Calculated properties

crystal & space group & system & method & result \\
\hline
TaMoFe4 & F-43m, cubic & tungsten at the molybdenum position, site fraction 1/4 & PBEsol+DMFT & long-time d-shell moment in the paramagnet (maximum over sites) 0.898 Bohr magnetons; max. instantaneous d moment 2.023 Bohr magnetons \\
NiS2 & - & (100) film, about 9 Å thick, with O for the outermost S & PBEsol+DMFT & long-time d-shell moment in the paramagnet (maximum over sites) 0.327 Bohr magnetons; max. instantaneous d moment 1.100 Bohr magnetons; quasiparticle mass enhancement factor m*/m_b 1.646 \\
C40 CrSi2 & - & bromine at the silicon position, site fraction 1/18 & PBEsol+DMFT & long-time d-shell moment in the paramagnet (maximum over sites) 0.338 Bohr magnetons; max. instantaneous d moment 1.923 Bohr magnetons \\
CoIn & P6/mmm, hexagonal & gallium at the indium position (site 2 of 2), site fraction 1/18 & PBEsol+DMFT & long-time d-shell moment in the paramagnet (maximum over sites) 0.644 Bohr magnetons; max. instantaneous d moment 1.498 Bohr magnetons \\